DFT results

We ran r2SCAN+rVV10 on wurtzite BeO with Zn on 4.17% of the cation sites (stress-free, one quasi-random Be46Zn2O48 cell, single domain) and found that its piezoelectric tensor component e33 at fixed internal coordinates is -0.59 C/m², its e33 − e33^(0), with e33^(0) the clamped-ion term is 0.93 C/m² and its clamped-ion C33 is 514 GPa.
When an O atom (bonded to 3 Ga; 3.01 Å from the defect) at interstitial H (charge +1; as a hydroxyl; nearest metals Ga at 2.5 Å, Zn at 2.5 Å, In at 3.0 Å, Ga at 3.4 Å and In at 3.4 Å) in amorphous In-Ga-Zn oxide (In:Ga:Zn = 1:4:1) is calculated with LAK on r2SCAN geometries (remark: such values missed their lab check; a learned potential made the glass; the sign means little, as η is near 1), the nuclear quadrupole coupling constant C_Q of ¹⁷O is 2.41 MHz.
We ran DD-PBE0 on V_O defect in amorphous In-Ga-Zn oxide, In/Ga/Zn = 1/2/1 (structure 2, 171 atoms per cell, EF = EC, μ = ½E(O₂)) (remark: a learned potential made the glass; not checked against measurements; corrected for the glass's own relaxation) and found that its formation energy at the most stable site in charge state +2 is 3.05 eV.
When the reaction N-H* + Ru(EtCp)(dmpd) → N-Ru(EtCp)* + Hdmpd (Ru(EtCp)(dmpd) = (2,4-dimethylpentadienyl)(ethylcyclopentadienyl)ruthenium) at a full inhibitor layer of acetylacetone (enol) (bound by Hacac + NH2* → C5H7O2* + NH3; 3.4 per nm²), less one molecule per cell, on amorphous Si3N4 with 4.3 NH2 and 4.3 NH per nm² (1.16 nm² cell) is calculated with HSE06-D3(BJ)//r2SCAN+rVV10 (remark: not checked against measurements; a higher saddle may lie on the way; from a constrained structure, not a true saddle; its edge-sharing tetrahedra may be unusually reactive; one patch of a glass that a learned potential made; the constraint may raise the top; the slab has a lower form), the ΔETS (vs. separated reactants) is 2.33 eV and the change in transition-state energy on inhibition, inhibited minus uninhibited, most favourable site on each surface is 2.09 eV.
We ran DFT-r2SCAN on Ni replacing Si (Ni_Si) in ordered Ge₀.₂₅Si₀.₇₅ in P4̄m2, No. 115 (ordered alloy, 1c site with 4 Si nearest neighbors at an average distance of 2.36 Å) and found that its nearest-neighbour Ni–Si distance, charge state 0 is 2.20 angstrom, its off-center distance of the Ni dopant, charge state 0 is 0.21 angstrom, its nearest-neighbour Ni–Si distance, charge state -1 is 2.20 angstrom and its off-center distance of the Ni dopant, charge state -1 is 0.17 angstrom.
We ran TASK on r2SCAN+rVV10 geometries on 2H-MoSe₂ (P63/mmc) with a substitutional Ta_Mo density of 6.7×10²⁰ cm⁻³ (4.17% of the Mo sublattice) (layered bulk crystal, periodic neutral dopants, pristine r2SCAN+rVV10 cell, no SOC) (remark: the same calculation in HSE06 missed its lab check; the sampled k-points may miss some valleys) and found that its optical effective mass of the valence-band holes is 1.04 mₑ and its bare plasma frequency ωp is 0.946 eV.
When Si-substituted anatase TiO₂ (1 Si on Ti sites per 8 formula units) (P4̄2m symmetry, under stress-free conditions) is calculated with r2SCAN+rVV10 (remark: not checked against measurements), the O character of the VBM is 0.95, the Ti character of the VBM is 0.05 and the proportion of the conduction band edge derived from titanium states is 0.98.
When C1 Si1 in P6₃mc, No. 186 (4H phase, stretched in the [101̄1] direction, transverse and shear stresses relaxed) is calculated with RPBE (remark: the same calculation in r2SCAN missed its lab check), the ideal strength in tension (first peak of the true stress vs. strain curve) is 47.9 GPa.
We ran DFT-r2SCAN on niobium at the Σ13 (510)[001] symmetric tilt boundary of body-centered cubic Mo (on the Mo site under the strongest compression, 1 solute/0.76 nm²) (remark: this method missed its lab check) and found that its ΔE_seg (bulk Mo substitutional reference, negative = exothermic segregation) is 0.28 eV.
We ran a collision-limit estimate on CCSD(T)//PBE0-D3(BJ) on the gas-phase reaction SiEt(OMe)3 → Si(OMe)3 + Et (remark: not checked against measurements) and found that its log10 of an upper bound on the high-pressure rate constant in s⁻¹ at 200 °C is -23.0, its log10 of an upper bound on the high-pressure rate constant in s⁻¹ at 300 °C is -15.5 and its log10 of an upper bound on the high-pressure rate constant in s⁻¹ at 400 °C is -10.3.
When an In atom (neighbours O at 2.07, 2.12, 2.16, 2.27 and 2.30 Å; H at 2.06 Å; nearest metal Zn at 3.00 Å; 2.06 Å from the defect) at interstitial H (charge 0; as H on metal; nearest metals Zn at 1.7 Å, In at 2.1 Å, In at 2.5 Å, Zn at 2.9 Å and Zn at 3.0 Å) in amorphous In-Zn-O with In:Zn = 1:2 is calculated with HSE06 on r2SCAN geometries (remark: a learned potential made the glass; the structure isn't a minimum in HSE06; this form is never the stable one in HSE06), the integrated s spin density within the atom's PAW sphere is -0.007 electrons, the l = 1 projected spin population in the atom's PAW augmentation sphere is -0.001 electrons and the atomic d spin population ρd within the PAW radius is 0.012 electrons.
We ran scalar-relativistic PBE0 on an isolated neutral Mo–La atom pair (lowest electronic state found, classical scattering, repulsive part of the potential, vs. center-of-mass energy) (remark: not checked against measurements) and found that its elastic momentum-transfer cross section Qm at 100 eV is 5.20 Å², its elastic momentum-transfer cross section Qm at 300 eV is 3.45 Å², its elastic momentum-transfer cross section Qm at 1000 eV is 1.95 Å² and its elastic momentum-transfer cross section Qm at 3000 eV is 1.06 Å².